Simulation summary

crystal & system & method & result \\
\hline
In2Sb4Se4Te5 & sheet & HSE06 hybrid DFT & theoretical largest energy gap near the Fermi level 0.748 eV; theoretical energy gap between occupied and unoccupied states 0.748 eV \\
NaAcTe2 & (11-20) film, about 9 Å thick ({110} on the underlying cubic axes), with La for the outermost Ac & HSE06 hybrid DFT & theoretical smallest valence-to-conduction band gap at the same k-point 2.326 eV \\